## tetragonal BiLa in P4/mmm, No. 123, at p = 3 GPa
HSE06 results
density of states within about 0.2 eV of the Fermi level: 0.453 states/eV per atom

## orthorhombic Ag$_2$Cu$_3$Ni$_4$ in Imm2, No. 44
mBEEF results
density of states within about 0.2 eV of the Fermi level: 0.686 states/eV per atom
spin polarisation near the Fermi level: -53.97 %
largest spin moment on one atom: 0.737 μB

## Pt4Ni4Ga in I4/mmm
HSE06 results
density of states within about 0.2 eV of the Fermi level: 0.378 states/eV per atom
spin polarisation near the Fermi level: -44.75 %
largest spin moment on one atom: 1.003 μB

## hexagonal Rh$_6$VNb in P-6m2, No. 187, using the NbVNi$_6$ cell parameters
r2SCAN results
density of states within about 0.2 eV of the Fermi level: 0.470 states/eV per atom

## orthorhombic Pt$_8$VTa in Cmmm, No. 65
PBEsol results
remark: doubtful: the k-mesh, or the interpolation on it, may be too coarse
density of states within about 0.2 eV of the Fermi level: 1.124 states/eV per atom

## trigonal Al$_5$Ni$_4$Co in P3m1, No. 156, biaxially strained by -2.4% in the (0001) plane
r2SCAN results
density of states within about 0.2 eV of the Fermi level: 0.576 states/eV per atom
spin polarisation near the Fermi level: -23.91 %
largest spin moment on one atom: 1.487 μB

## trigonal Zr$_3$S$_2$Te$_4$ in P3m1, No. 156
BEEF-vdW results
density of states within about 0.2 eV of the Fermi level: 0.207 states/eV per atom

## Pt3Ni3GeSi2 in I-4m2, at 6 GPa
AM05 results
density of states within about 0.2 eV of the Fermi level: 0.312 states/eV per atom

## orthorhombic Cu$_3$Y$_3$CdMg$_2$ in Amm2, No. 38
r2SCAN+D3(BJ)-ATM results
density of states within about 0.2 eV of the Fermi level: 0.745 states/eV per atom

## orthorhombic Zn$_2$Mg$_2$S$_3$Te in Pmmm, No. 47
r2SCAN+rVV10 results
density of states within about 0.2 eV of the Fermi level: 0.089 states/eV per atom

## tetragonal GaNi$_5$P in P4/mmm, No. 123
PBEsol results
density of states within about 0.2 eV of the Fermi level: 0.179 states/eV per atom
shear modulus (Hill average): 99.79 GPa
Young's modulus (Hill average): 258.7 GPa
elastic constant C11: 318.9 GPa
elastic constant C12: 163.1 GPa
elastic constant C13: 154.4 GPa

## orthorhombic IrFe$_5$ in Cmmm, No. 65, at p = 5 GPa
PBEsol results
density of states within about 0.2 eV of the Fermi level: 0.960 states/eV per atom
spin polarisation near the Fermi level: 20.30 %
largest spin moment on one atom: 2.429 μB

## monoclinic Nb$_7$Mo$_3$ in C2/m, No. 12, using the Ta$_3$Nb$_7$ cell parameters
r2SCAN+rVV10 results
density of states within about 0.2 eV of the Fermi level: 1.011 states/eV per atom

## Ag2AuCu5 in Amm2
v2-sregTM results
density of states within about 0.2 eV of the Fermi level: 0.284 states/eV per atom

## orthorhombic SnCuNiPd in Pmmm, No. 47, under +1.2% shear between [001] and [010]
HSE06 results
density of states within about 0.2 eV of the Fermi level: 0.312 states/eV per atom
mean Fermi velocity: 7.892 10⁵ m/s
energy relative to the unstrained cell: 0.475 meV/atom
shear stress: 0.877 GPa

## trigonal SnTi$_2$S$_3$Se$_3$ in P3m1, No. 156, under uniaxial strain of -0.5% in the [1-100] direction
BEEF-vdW results
density of states within about 0.2 eV of the Fermi level: 0.193 states/eV per atom
energy relative to the unstrained cell: 0.249 meV/atom
uniaxial stress, positive in tension: -0.494 GPa